Calculated properties

We ran PBEsol on layered hexagonal (held flat) GaN with Mg on 16.7% of the cation sites and Zr on 16.7% of the cation sites (clamped to the wurtzite phase's (0001) plane at +2% biaxial strain, one quasi-random Ga32Mg8Zr8N48 cell) (remark: not checked against measurements) and found that its a lattice parameter is 3.355 Å and its c lattice parameter is 4.748 Å. When the product-side complex in the gas-phase protolytic ligand exchange NbH<sub>2</sub>F<sub>3</sub> + H<sub>2</sub> → NbH<sub>3</sub>F<sub>2</sub> + HF (singlet) is calculated with ωB97X-D3(BJ), the distance between the Nb and F atoms whose bond is broken in the reaction is 2.52 Å, the niobium-fluorine bond order from Mayer analysis for the bond that the reaction breaks is 0.13, the H···H separation for the bond broken by the reaction is 2.51 Å, the Mayer bond order of the hydrogen–hydrogen bond that breaks during the reaction is 0.00, the Nb–H distance (bond formed in the reaction) is 1.74 Å and the MBO(Nb–H) for the bond formed during the reaction is 0.98. We ran transition-state theory on RPBE//r²SCAN+rVV10 on the etch step *SH + *SH → *S + H2S(g) (H2S forming from SH and a neighbouring SH; once the site has reacted with 2 HBr) on clean ZnS(110) in the B3 (zinc-blende) structure (1.22 nm² cell) (remark: not checked against measurements; the initial surface may have a lower form) and found that its log10 of the first-order rate constant k (s⁻¹) for crossing the barrier at 25 °C is -3.2, its log10 of the first-order rate constant k (s⁻¹) for crossing the barrier at 250 °C is 3.9 and its log10 of the first-order rate constant k (s⁻¹) for crossing the barrier at 600 °C is 7.6. When S on O's site in beta-Ga2O3 in C2/m (on the O site with 3 Ga neighbours at a mean 1.91 Å, net spin 1 μB at charge +1 and 0 μB at charge 0) is calculated with HSE06 (remark: one charge is never the lowest (negative U); such values missed their lab check), the ΔE<sub>rel</sub> at q = +1, initial geometry q = 0 is 0.89 eV, the Huang–Rhys factor in charge state +1, starting from the geometry of charge state 0 is 24, the accepting-mode phonon energy ħΩ for charge state +1, along the +1/0 configuration coordinate is 29 meV, the ΔE<sub>rel</sub> at q = 0, initial geometry q = +1 is 1.18 eV, the Huang–Rhys factor in charge state 0, starting from the geometry of charge state +1 is 29 and the accepting-mode phonon energy ħΩ for charge state 0, along the +1/0 configuration coordinate is 35 meV. When Ag_Si at a Lomer edge dislocation in Si in Fd-3m (Burgers vector 1/2⟨110⟩, line along ⟨110⟩, glide plane (001), core structure: 5/7 ring, one defect per 15.4 Å of line) is calculated with r2SCAN (remark: this method missed its lab check; may be much too strong, as the cell's other dislocations add to the shear; the crystal between the cell's cores is strongly sheared), the defect–dislocation interaction energy, attraction counted as positive, Fermi energy 0.21 eV above the valence band edge is 1.16 eV and the defect–dislocation interaction energy, attraction counted as positive, Fermi energy 0.54 eV above the valence band edge is 1.49 eV. We ran r2SCAN on diffusion of the pair of substitutional B and a vacancy on Si sites along the Σ5 (310)[001] symmetric tilt grain boundary in fluorite NiSi2 (remark: not checked against measurements; a path might leave an antisite behind; a lower path may exist) and found that its migration barrier E<sub>m</sub>, [1-30] direction is 1.83 eV. We ran harmonic transition-state theory on optB88-vdW//rev-vdW-DF2 on the reaction Ru(PhEt)(chd)* → Ru(chd)* + PhEt* on Ru(0001) precovered with 3.8 NH per nm² (1.59 nm² cell, PhEt: ethylbenzene, chd: 1,3-cyclohexadiene) (remark: the same calculation in rev-vdW-DF2 missed its lab check on clean surfaces' barriers; any barrier to entering the layer is left out; may be too fast, as any rise to the separated fragments isn't counted) and found that its log10(s<sub>r</sub>) at 300 °C, with s<sub>r</sub> the reactive sticking coefficient without blocking by the layer is -3.6. When N on O's site next to interstitial H in cubic Y2O3 in Ia-3 (charge 0, C1 symmetry) is calculated with r2SCAN, the d(H···O) from the defect H to the closest acceptor it faces is 2.181 Å, the length of the defect's N-H bond is 1.032 Å and the net integrated spin magnetization is 0 μB.